Crystal  Symmetry  Case  Method  Remark  Result
Rh5V  -  (010) surface slab, about 11 Å thick, with Ir for the outermost Rh  optB88-vdW  -  electronic density of states near the Fermi level (within about 0.2 eV) 0.981 states/eV per atom
tetragonal AlFe2Zn  I-4m2  (100) face, 5.4 Å film  r2SCAN+rVV10  -  electronic density of states near the Fermi level (within about 0.2 eV) 0.629 states/eV per atom; largest local spin magnetic moment μ_spin 2.935 μ_B
NiAs-type CoS  P63/mmc  (10-10) surface, 8.6 Å film  HSE  -  electronic density of states near the Fermi level (within about 0.2 eV) 0.316 states/eV per atom
orthorhombic GeTi  Cmcm  (001) face, 5.5 Å film  r2SCAN+SOC  -  electronic density of states near the Fermi level (within about 0.2 eV) 0.374 states/eV per atom
orthorhombic AlLa2Si  Pmc21  -  DFT-LDA  -  electronic density of states near the Fermi level (within about 0.2 eV) 1.004 states/eV per atom
TiCoAl  I4mm  (100) surface, 5.6 Å film  r²SCAN  -  electronic density of states near the Fermi level (within about 0.2 eV) 0.472 states/eV per atom; spin polarisation near the Fermi level 12.28 %; largest local spin magnetic moment μ_spin 1.504 μ_B
tetragonal Pt3Rh2  I4/mmm  (001) face, 9.7 Å film  HSE03  -  electronic density of states near the Fermi level (within about 0.2 eV) 1.371 states/eV per atom
rhombohedral NiPd5  R32  (10-10) face, 4.0 Å film  GAM  -  electronic density of states near the Fermi level (within about 0.2 eV) 1.676 states/eV per atom; spin polarisation near the Fermi level -68.78 %; largest local spin magnetic moment μ_spin 1.068 μ_B
Ir2O6Y  -  (11-20) surface slab, about 10 Å thick (on the ordered crystal's own axes)  MS-B86bl  not the ground state  electronic density of states near the Fermi level (within about 0.2 eV) 0.418 states/eV per atom; spin polarisation near the Fermi level 17.06 %; largest local spin magnetic moment μ_spin 0.130 μ_B
rhombohedral AgPd2RhSc4  R-3m  (10-10) face, 5.3 Å film  HSE  -  electronic density of states near the Fermi level (within about 0.2 eV) 0.561 states/eV per atom
Mg3ZnAl  C2/m  (110) surface, 4.2 Å film  r2SCAN+D3(BJ)  doubtful  electronic density of states near the Fermi level (within about 0.2 eV) 0.563 states/eV per atom
tetragonal Cu3Ge (tricopper germanide)  I4/mmm  (100) face, 11.0 Å film  DFT-LDA  doubtful  electronic density of states near the Fermi level (within about 0.2 eV) 0.294 states/eV per atom
hexagonal Ir3Rh  P63/mmc  (0001) face, 4.4 Å film  DFT-LDA  -  electronic density of states near the Fermi level (within about 0.2 eV) 1.480 states/eV per atom
tetragonal Mo2N3Ti2  I4/mmm  (100) face, 8.4 Å film  vdW-DF3-opt1  -  electronic density of states near the Fermi level (within about 0.2 eV) 0.512 states/eV per atom
tetragonal Ag3BaY2  P4/mmm  -  DFT-LDA  -  electronic density of states near the Fermi level (within about 0.2 eV) 0.753 states/eV per atom
orthorhombic AuLa2Rh2  Cmmm  (110) face, 3.8 Å film  HISS  -  electronic density of states near the Fermi level (within about 0.2 eV) 0.471 states/eV per atom
anti-post-perovskite NPV3  -  (110) face, 11.7 Å film  GGA-PBEsol  -  electronic density of states near the Fermi level (within about 0.2 eV) 0.820 states/eV per atom
tetragonal Au3Cu  I4/mmm  (100) face, 9.9 Å film  GGA-PBEsol  -  electronic density of states near the Fermi level (within about 0.2 eV) 0.261 states/eV per atom
tetragonal Fe3Ta2Zr  P4/mmm  (110) face, 8.6 Å film  GGA-PBEsol  -  electronic density of states near the Fermi level (within about 0.2 eV) 0.759 states/eV per atom; spin polarisation near the Fermi level 18.35 %; largest local spin magnetic moment μ_spin 0.511 μ_B
monoclinic Ag4Zn  C2/m  (001) face, 9.0 Å film  AM05  doubtful  electronic density of states near the Fermi level (within about 0.2 eV) 0.280 states/eV per atom
BaIr2  P4332  (001) surface, 8.4 Å film  DFT-LDA  -  electronic density of states near the Fermi level (within about 0.2 eV) 0.695 states/eV per atom
tetragonal MnNb2Ta2  I4/mmm  (001) face, 8.1 Å film  TM  -  electronic density of states near the Fermi level (within about 0.2 eV) 1.358 states/eV per atom
tetragonal Pt4RhTa5  P4/mmm  -  mBEEF  -  electronic density of states near the Fermi level (within about 0.2 eV) 0.613 states/eV per atom
MoTa3  -  (100) surface slab, about 9 Å thick ({110} on the underlying cubic axes), with Cr for the outermost Mo  r²SCAN  -  electronic density of states near the Fermi level (within about 0.2 eV) 1.008 states/eV per atom
trigonal InLa2Pd6  P-3m1  (10-11) face, 15.5 Å film  HSE  -  electronic density of states near the Fermi level (within about 0.2 eV) 0.253 states/eV per atom
rhombohedral AuBa2Mg  R3m  (11-20) face, 14.2 Å film  GGA-PBEsol  -  electronic density of states near the Fermi level (within about 0.2 eV) 0.905 states/eV per atom
NbVMn2  P4/mmm  (110) surface, 4.1 Å film  r²SCAN  doubtful  electronic density of states near the Fermi level (within about 0.2 eV) 0.874 states/eV per atom; spin polarisation near the Fermi level -22.15 %; largest local spin magnetic moment μ_spin 3.106 μ_B
tetragonal CoCu2Sc3  P4/mmm  (110) face, 8.9 Å film  r2SCAN+rVV10  -  electronic density of states near the Fermi level (within about 0.2 eV) 0.733 states/eV per atom; spin polarisation near the Fermi level 2.22 %; largest local spin magnetic moment μ_spin 1.390 μ_B
tetragonal AlSc2Si2  P4/mbm  (100) face, 13.1 Å film  r2SCAN+rVV10  -  electronic density of states near the Fermi level (within about 0.2 eV) 0.438 states/eV per atom
hexagonal Ga4Ge2Sc3  P-62m  -  HSE  -  electronic density of states near the Fermi level (within about 0.2 eV) 0.325 states/eV per atom
hexagonal CuFe3Sc2  P63/mmc  (10-10) face, 12.5 Å film  GGA-PBEsol  -  electronic density of states near the Fermi level (within about 0.2 eV) 1.059 states/eV per atom; spin polarisation near the Fermi level -27.82 %; largest local spin magnetic moment μ_spin 2.130 μ_B
Ag4AuIn  -  (100) surface slab, about 13 Å thick (on the ordered crystal's own axes), with Ni for the outermost Ag  r²SCAN  -  electronic density of states near the Fermi level (within about 0.2 eV) 0.423 states/eV per atom